With r2SCAN, we obtain for NaCeFe4As4 in P4/mmm, no. 123 a magnetic moment per atom of 0.0 Bohr magnetons per atom.

With r2SCAN+U+rVV10, we obtain for YMoO3 in Pnma, no. 62 a magnetic moment per atom of 0.0 Bohr magnetons per atom.

Calculations on Mg3NpN4 in P2/c, no. 13 with r2SCAN yield a magnetic moment per atom of 0.0 Bohr magnetons per atom.

Calculations on Na2Pt3Sb in R-3m, no. 166 with r2SCAN yield a magnetic moment per atom of 0.0 Bohr magnetons per atom.

With r2SCAN, we obtain for Sr2SnSe3F2 in Pnma, no. 62 a magnetic moment per atom of 0.0 Bohr magnetons per atom.

Calculations on GdTe2 in P4/nmm with r2SCAN (remark: the magnetic order is undecided) yield a magnetic moment per atom of 0.0 Bohr magnetons per atom.

With LDA, we obtain for Hf3Zr5N8 in R-3m, no. 166 a magnetic moment per atom of 0.0 Bohr magnetons per atom.

Calculations on TlNi3Se3 in R-3, no. 148 with r2SCAN yield a magnetic moment per atom of 0.0 Bohr magnetons per atom.

Calculations on Zr2TiO6 in P42/mnm, no. 136 with r2SCAN yield a magnetic moment per atom of 0.0 Bohr magnetons per atom.

Calculations on In2GeSe4 in C2/m with HSE06+D3 yield a magnetic moment per atom of 0.0 Bohr magnetons per atom.

Calculations on BaHf4Se8 in R-3m with r2SCAN yield a magnetic moment per atom of 0.0 Bohr magnetons per atom.

With rev-vdW-DF2, we obtain for Sb2TeS2 in R3m, no. 160 a magnetic moment per atom of 0.0 Bohr magnetons per atom.

With r2SCAN, we obtain for Sc6Mg5Sn in Cmmm, no. 65 a magnetic moment per atom of 0.0 Bohr magnetons per atom.

With r2SCAN, we obtain for Mn3Ni9Ga4 in P4/mmm, no. 123 a magnetic moment per atom of 1.0 Bohr magnetons per atom.

With HSE06, we obtain for Bi2WO6 in Aea2 a magnetic moment per atom of 0.0 Bohr magnetons per atom.

With r2SCAN, we obtain for SmAuGe in P63mc, no. 186 (remark: 4f moments left out) a magnetic moment per atom of 0.0 Bohr magnetons per atom.